DFT results

4H-carborundum (space group #186), Ca-on-Si substitution (Ca_{Si}), 4H structure, k site of the Si sublattice, defect charge -2, phonon-carrier scattering excluded, isotropic average by PBEsol (partly with r2SCAN force constants) + T-matrix and Boltzmann transport (remark: the same calculation in r2SCAN missed its lab check on dopants that give free carriers; the defect's scattering is probably a little low; from a small supercell, whose images affect the defect strongly) → lattice thermal conductivity at 300 K (1e17 defects/cm³) 422 W/(m K), lattice thermal conductivity at 300 K (1e18 defects/cm³) 397 W/(m K), lattice thermal conductivity at 300 K (1e19 defects/cm³) 311 W/(m K), lattice thermal conductivity at 300 K (1e20 defects/cm³) 173 W/(m K)
monoclinic zirconium(IV) oxide, N-on-O substitution (N_{O}), O site with CN = 3, q = -1, defect conc. 1E20/cm3, excl. free-carrier scattering, direction-averaged by PBEsol (partly with r2SCAN force constants) + T-matrix and Boltzmann transport (remark: the same calculation in r2SCAN missed its lab check on dopants that give free carriers; the host's anharmonic force constants fit less well than usual) → lattice thermal conductivity at 300 K (with only the defect's mass change) 10.7 W/(m K)
zinc blende indium monophosphide, S-on-P substitution (S_{P}), charge +1, defect conc. 1E20 cm-3, w/o free-carrier scattering by HSE06 (partly with r2SCAN force constants) + T-matrix and Boltzmann transport (remark: the same calculation in r2SCAN missed its lab check on dopants that give free carriers; the defect's scattering is probably a little low) → lattice thermal conductivity at 300 K (free paths limited by boundaries to 20 nm) 4.72 W/(m K), lattice thermal conductivity at 300 K (free paths limited by boundaries to 100 nm) 12.4 W/(m K), lattice thermal conductivity at 300 K (free paths limited by boundaries to 1000 nm) 29.5 W/(m K)
zinc-blende AlP (space group F-43m), Mo on Al's site, charge +1, 2 unpaired electrons, no free-carrier scattering, 1e20 defects/cm³ by HSE06 (partly with r2SCAN force constants) + T-matrix and Boltzmann transport (remark: the same calculation in r2SCAN missed its lab check on dopants that give free carriers; the defect's scattering is probably a little low; leaves out scattering by the defect's spin or reorientation) → lattice thermal conductivity at 300 K (free paths limited by boundaries to 20 nm) 10.6 W/(m K), lattice thermal conductivity at 300 K (free paths limited by boundaries to 100 nm) 20.6 W/(m K), lattice thermal conductivity at 300 K (free paths limited by boundaries to 1000 nm) 32.9 W/(m K)
wurtzite AlN (space group P63mc), interstitial As, charge -1, no free-carrier scattering, averaged over directions by PBEsol (partly with r2SCAN force constants) + T-matrix and Boltzmann transport (remark: the same calculation in r2SCAN missed its lab check on dopants that give free carriers; the defect's scattering is probably a little low; rough, as an atom is too loosely held to be harmonic) → lattice thermal conductivity at 300 K (1e17 defects/cm³) 308 W/(m K), lattice thermal conductivity at 300 K (1e18 defects/cm³) 282 W/(m K), lattice thermal conductivity at 300 K (1e19 defects/cm³) 189 W/(m K), lattice thermal conductivity at 300 K (1e20 defects/cm³) 63.9 W/(m K)
α-Al2O3 (space group R-3c), As on Al's site, charge -2, As relaxed off the site, no free-carrier scattering, 1e20 defects/cm³, averaged over directions by r2SCAN + T-matrix and Boltzmann transport (remark: this method missed its lab check on dopants that give free carriers) → lattice thermal conductivity at 300 K (with only the defect's mass change) 33.8 W/(m K)
monoclinic hafnium(IV) oxide (space group #14), Li-on-Hf substitution (Li_{Hf}), charge state -3, free-carrier scattering neglected, directionally averaged by r2SCAN + T-matrix and Boltzmann transport (remark: this method missed its lab check on dopants that give free carriers; the defect's scattering is probably a little low; the host's anharmonic force constants fit less well than usual; rough, as an atom is too loosely held to be harmonic) → lattice thermal conductivity at 300 K (1e17 defects/cm³) 13.0 W/(m K), lattice thermal conductivity at 300 K (1e18 defects/cm³) 13.0 W/(m K), lattice thermal conductivity at 300 K (1e19 defects/cm³) 12.4 W/(m K), lattice thermal conductivity at 300 K (1e20 defects/cm³) 9.33 W/(m K), lattice thermal conductivity at 300 K (1e21 defects/cm³) 4.28 W/(m K)
IGZO (space group #160), Al-on-Zn substitution (Al_{Zn}), modeled as ordered, 1 x 10^20 defects per cm^3 of charge +1, ignoring phonon scattering by free carriers, mean over all directions by HSE06 (partly with r2SCAN force constants) + T-matrix and Boltzmann transport (remark: the same calculation in r2SCAN missed its lab check on dopants that give free carriers; the defect's scattering is probably a little low; the real, disordered material conducts heat much less well) → lattice thermal conductivity at 300 K (free paths limited by boundaries to 20 nm) 5.36 W/(m K), lattice thermal conductivity at 300 K (free paths limited by boundaries to 100 nm) 9.49 W/(m K), lattice thermal conductivity at 300 K (free paths limited by boundaries to 1000 nm) 16.2 W/(m K)
carbon (space group #227), substitutional Pd (Pd_{C}), q = -1, 3 unpaired spins, without phonon-carrier scattering by PBEsol (partly with r2SCAN force constants) + T-matrix and Boltzmann transport (remark: the same calculation in r2SCAN missed its lab check on dopants that give free carriers; leaves out scattering by the defect's spin or reorientation; from a small supercell, whose images affect the defect strongly) → lattice thermal conductivity at 300 K (1e17 defects/cm³) 2280 W/(m K), lattice thermal conductivity at 300 K (1e18 defects/cm³) 2130 W/(m K), lattice thermal conductivity at 300 K (1e19 defects/cm³) 1500 W/(m K), lattice thermal conductivity at 300 K (1e20 defects/cm³) 506 W/(m K)
zinc blende GeSi, Cr-on-Ge substitution (Cr_{Ge}), ordered configuration, charge state 0, spin S = 2/2, n_def = 1 × 10²⁰ cm⁻³ by r2SCAN + T-matrix and Boltzmann transport (remark: this method missed its lab check; leaves out scattering by the defect's spin or reorientation; the real, disordered material conducts heat much less well) → lattice thermal conductivity at 300 K (with only the defect's mass change) 114 W/(m K), lattice thermal conductivity at 300 K (with only the defect's force-constant change) 54.5 W/(m K)
diamond cubic elemental silicon, Cr at an interstitial site (Cr_{i}), q = +1, 5 unpaired spins, without phonon-carrier scattering by HSE06 (partly with r2SCAN force constants) + T-matrix and Boltzmann transport (remark: the same calculation in r2SCAN missed its lab check on dopants that give free carriers; leaves out scattering by the defect's spin or reorientation) → lattice thermal conductivity at 300 K (1e17 defects/cm³) 174 W/(m K), lattice thermal conductivity at 300 K (1e18 defects/cm³) 170 W/(m K), lattice thermal conductivity at 300 K (1e19 defects/cm³) 149 W/(m K), lattice thermal conductivity at 300 K (1e20 defects/cm³) 91.6 W/(m K), lattice thermal conductivity at 300 K (1e21 defects/cm³) 38.0 W/(m K)
zinc blende gallium monophosphide, H-on-P substitution (H_{P}), q = +2, H relaxed off-site, no electron–phonon scattering, defect density 1e20 cm⁻³ by HSE06 (partly with r2SCAN force constants) + T-matrix and Boltzmann transport (remark: the same calculation in r2SCAN missed its lab check on dopants that give free carriers; rough, as an atom is too loosely held to be harmonic) → lattice thermal conductivity at 300 K (with only the defect's mass change) 98.9 W/(m K)
zinc oxide, B dopant on a Zn site, defects of charge +1 at 1×10²⁰ cm⁻³, no scattering by free electrons or holes, mean over crystal directions by r2SCAN + T-matrix and Boltzmann transport (remark: this method missed its lab check on dopants that give free carriers; the defect's scattering is probably a little low) → lattice thermal conductivity at 300 K (with only the defect's force-constant change) 37.3 W/(m K)
hexagonal gallium mononitride, Bi-on-Ga substitution (Bi_{Ga}), neutral defects, 1 × 10²⁰ cm⁻³, directionally averaged by PBEsol (partly with r2SCAN force constants) + T-matrix and Boltzmann transport (remark: the same calculation in r2SCAN missed its lab check) → lattice thermal conductivity at 300 K (with only the defect's mass change) 101 W/(m K), lattice thermal conductivity at 300 K (with only the defect's force-constant change) 102 W/(m K)
bixbyite diindium trioxide, Al-on-In substitution (Al_{In}), In site with S6 symmetry, neutral charge state by PBEsol (partly with r2SCAN force constants) + T-matrix and Boltzmann transport (remark: the same calculation in r2SCAN missed its lab check) → lattice thermal conductivity at 300 K (1e17 defects/cm³) 12.8 W/(m K), lattice thermal conductivity at 300 K (1e18 defects/cm³) 12.8 W/(m K), lattice thermal conductivity at 300 K (1e19 defects/cm³) 12.7 W/(m K), lattice thermal conductivity at 300 K (1e20 defects/cm³) 12.1 W/(m K), lattice thermal conductivity at 300 K (1e21 defects/cm³) 9.08 W/(m K)
aluminium antimonide (space group #216), B-on-Sb substitution (B_{Sb}), charge -2, defect conc. 1E20 cm-3, w/o free-carrier scattering by r2SCAN + T-matrix and Boltzmann transport (remark: this method missed its lab check on dopants that give free carriers; the defect's scattering is probably a little low) → lattice thermal conductivity at 300 K (free paths limited by boundaries to 20 nm) 4.04 W/(m K), lattice thermal conductivity at 300 K (free paths limited by boundaries to 100 nm) 8.10 W/(m K), lattice thermal conductivity at 300 K (free paths limited by boundaries to 1000 nm) 15.7 W/(m K)